{"compound": "low-density amorphous InGaZnO₄ (4.75 g/cm³)", "system": "O atom (neighbours Zn at 1.92 Å (which has 4 O), In at 2.09 Å (4 O), In at 2.45 Å (6 O), In at 2.48 Å (5 O); 2.73 Å from the defect) at an O vacancy (charge +2; the missing O was bonded to 2 In and 1 Zn; nearest metals In at 2.2 Å, Zn at 2.3 Å, In at 2.4 Å, Ga at 3.2 Å and In at 3.5 Å), 1 eV broadening applied, energy calibrant: measured ZnO peak", "method": "r2SCAN with a full core hole", "remark": "such values missed their lab check; a learned potential made the glass; includes a lasting rearrangement of the glass", "O K-edge absorption threshold (taken at a cross-section of 0.25 Mb) [eV]": 529.89, "O K-edge XAS centroid (528–548 eV) [eV]": 538.09, "location of the 1st of 5 maxima in the O K-edge absorption cross-section [eV]": 530.3, "hν at the 2nd of 5 O K-edge absorption maxima [eV]": 532.7, "energy position of peak 3 of 5 in the O K-edge absorption spectrum [eV]": 535.9, "position of the 4th of 5 absorption peaks at the O K edge [eV]": 538.4}
{"compound": "amorphous In-Ga-Zn oxide (In:Ga:Zn = 3:1:1)", "system": "O atom (neighbours Ga at 1.87 Å (which has 5 O), In at 2.13 Å (5 O), In at 2.16 Å (6 O), In at 2.51 Å (6 O)), defect-free, quenched sample 2, 1 eV broadening, energy scale calibrated to ZnO's measured peak", "method": "r2SCAN with half a core hole", "remark": "such values missed their lab check; a learned potential made the glass", "O K-edge absorption threshold (taken at a cross-section of 0.25 Mb) [eV]": 532.04, "O K-edge XAS centroid (528–548 eV) [eV]": 538.53, "location of the 1st of 4 maxima in the O K-edge absorption cross-section [eV]": 533.9, "hν at the 2nd of 4 O K-edge absorption maxima [eV]": 536.0, "energy position of peak 3 of 4 in the O K-edge absorption spectrum [eV]": 538.1, "position of the 4th of 4 absorption peaks at the O K edge [eV]": 545.8}
{"compound": "amorphous In-Zn oxide (In:Zn = 1:3)", "system": "O atom (of a hydroxyl; neighbours Zn at 1.96 Å (which has 4 O), Zn at 2.10 Å (5 O), Zn at 2.13 Å (4 O); H at 0.981 Å; 0.98 Å from the defect) at interstitial H (charge +1; as a hydroxyl; nearest metals Zn at 2.5 Å, Zn at 2.5 Å, Zn at 2.6 Å, Zn at 2.6 Å and Zn at 2.6 Å), 1 eV broadening, energy scale calibrated to ZnO's measured peak", "method": "LAK with a full core hole on r2SCAN geometries", "remark": "such values missed their lab check; a learned potential made the glass; includes a lasting rearrangement of the glass", "O K-edge absorption threshold (taken at a cross-section of 0.25 Mb) [eV]": 533.67, "O K-edge XAS centroid (528–548 eV) [eV]": 539.47, "location of the 1st of 2 maxima in the O K-edge absorption cross-section [eV]": 536.0, "hν at the 2nd of 2 O K-edge absorption maxima [eV]": 544.2}
{"compound": "amorphous In-Ga-Zn oxide (In:Ga:Zn = 2:1:2)", "system": "O atom (neighbours Ga at 1.81 Å (which has 4 O), Ga at 1.88 Å (5 O), Zn at 1.93 Å (5 O)), defect-free, quenched sample 3, 1 eV broadening, energy scale calibrated to ZnO's measured peak", "method": "r2SCAN with half a core hole", "remark": "such values missed their lab check; a learned potential made the glass", "O K-edge absorption threshold (taken at a cross-section of 0.25 Mb) [eV]": 532.87, "O K-edge XAS centroid (528–548 eV) [eV]": 539.65, "location of the 1st of 3 maxima in the O K-edge absorption cross-section [eV]": 534.6, "hν at the 2nd of 3 O K-edge absorption maxima [eV]": 540.8, "energy position of peak 3 of 3 in the O K-edge absorption spectrum [eV]": 542.7}
{"compound": "amorphous In-Ga-Zn oxide (In:Ga:Zn = 5:1:6)", "system": "O atom (neighbours Ga at 1.97 Å (which has 5 O), Zn at 2.06 Å (5 O), In at 2.11 Å (5 O), In at 2.24 Å (6 O); 2.59 Å from the defect) at an O vacancy (charge 0; the missing O was bonded to 3 In and 1 Zn; nearest metals In at 1.5 Å, Zn at 1.8 Å, In at 2.3 Å, In at 2.9 Å and Zn at 3.3 Å), 1 eV broadening, energy scale calibrated to ZnO's measured peak", "method": "r2SCAN with a full core hole", "remark": "such values missed their lab check; a learned potential made the glass", "O K-edge absorption threshold (taken at a cross-section of 0.25 Mb) [eV]": 531.72, "O K-edge XAS centroid (528–548 eV) [eV]": 538.53, "location of the 1st of 2 maxima in the O K-edge absorption cross-section [eV]": 534.6, "hν at the 2nd of 2 O K-edge absorption maxima [eV]": 544.0}
{"compound": "amorphous In-Ga-Zn oxide (In:Ga:Zn = 2:1:1)", "system": "O atom (neighbours Ga at 1.87 Å (which has 5 O), Ga at 1.89 Å (4 O), In at 2.12 Å (5 O)), defect-free, quenched sample 2, 1 eV broadening, energy scale calibrated to ZnO's measured peak", "method": "r2SCAN with half a core hole", "remark": "such values missed their lab check; a learned potential made the glass", "O K-edge absorption threshold (taken at a cross-section of 0.25 Mb) [eV]": 532.59, "O K-edge XAS centroid (528–548 eV) [eV]": 538.83, "position of the only O K-edge absorption peak [eV]": 535.3}
{"compound": "amorphous Ga2O3", "system": "O atom (neighbours Ga at 1.85 Å (which has 4 O), Ga at 1.86 Å (4 O), Ga at 1.88 Å (4 O)), defect-free, quenched sample 2, 1 eV broadening, energy scale calibrated to ZnO's measured peak", "method": "LAK with a full core hole on r2SCAN geometries", "remark": "such values missed their lab check; a learned potential made the glass", "O K-edge absorption threshold (taken at a cross-section of 0.25 Mb) [eV]": 533.16, "O K-edge XAS centroid (528–548 eV) [eV]": 539.11, "location of the 1st of 3 maxima in the O K-edge absorption cross-section [eV]": 534.5, "hν at the 2nd of 3 O K-edge absorption maxima [eV]": 537.3, "energy position of peak 3 of 3 in the O K-edge absorption spectrum [eV]": 539.9}